Computed values

| compound | symmetry | case | functional | workfunction [eV] |
|---|---|---|---|---|
| orthorhombic Ce3OsSi(111) slab | Fmmm, No. 69 | - | r²SCAN | 2.7 |
| tetragonal Nb2FeB2(310) slab | P4/mbm, No. 127 | - | r²SCAN | 4.3 |
| BaPtGe | P213 | (210) surface | r²SCAN | 3.2 |
| GeMoO4 | C2/m | (001) surface | r²SCAN | 5.2 |
| monoclinic FeCo4Ga(001) slab | C2/m, No. 12 | - | r²SCAN | 4.4 |
| tetragonal titanium trialuminide(118) slab | I4/mmm, No. 139 | - | r²SCAN | 4.3 |
| CoSn | P213 | (201) surface | r²SCAN | 4.4 |
| rhombohedral Ti3Nb3Sn2(0001) slab | R32, No. 155 | - | r²SCAN | 3.9 |
| orthorhombic Sc6Ni2In(110) slab | Immm, No. 71 | NM calculation | r²SCAN | 3.7 |
| monoclinic SrAg3Sb2(20-1) slab | C2/m, No. 12 | - | r²SCAN | 3.9 |
| B2 CoGa | Pm-3m | (110) surface | r²SCAN | 4.8 |
| rhombohedral Ti4C3O(01-15) slab | R-3m, No. 166 | - | r²SCAN | 3.7 |
| Mn2FeAl3 | P4/mmm | (103) surface | r²SCAN | 4.6 |
| hexagonal Hf5AgSn3(11-22) slab | P63/mcm, No. 193 | - | r²SCAN | 4.1 |
| Ti2AlC MAX phase(10-10) slab | - | - | r²SCAN | 4.1 |
| CuAl2-type Ta2Ni(100) slab | - | NM calculation | r²SCAN | 3.7 |